Computed values

According to GGA-PBE, In2GaAlS6 (P-6m2) (at 1 GPa) has a relative volume change of -1.297 %.

According to GGA-PBE, In5P4As (I-4) (at 4 GPa) has a relative volume change of -5.779 %.

According to GGA-PBE, RhNiAl₂ (P4/mmm) (at 1.5 GPa) has a relative volume change of -0.836 %.

According to GGA-PBE, Sr₂TiNbO₆ (P4/mmm) (at 4 GPa) has a relative volume change of -2.205 %.

According to GGA-PBEsol, stannite-type Cu₂ZnSnSe₄ (at 8 GPa) has a relative volume change of -9.166 %.

According to GGA-PBEsol, AlB₃N₂P₂ (R3m) (at 3 GPa) has a relative volume change of -1.460 %.

At the GGA-PBE level, pyrargyrite (Ag₃SbS₃) (at 2 GPa) shows a relative volume change of -7.168 %.

At the GGA-PBE level, ordered BaHfSe₁.₅Te₁.₅ (P6̄m2) (at 4 GPa) shows a relative volume change of -9.456 %.

According to GGA-PBE, RuCo2Si6 (P-3m1) (at 5 GPa) has a relative volume change of -2.591 %.

At the GGA-PBEsol level, Pd4GeTi (P-6m2) (at 9 GPa) shows a relative volume change of -4.265 %.

According to GGA-PBE, CaZrAg₂Pb₂ (P6̄2m) (at 6 GPa) has a relative volume change of -7.649 %.

According to rVV10, B₂NP (P3̄m1) (at 3 GPa) has a relative volume change of -5.444 %.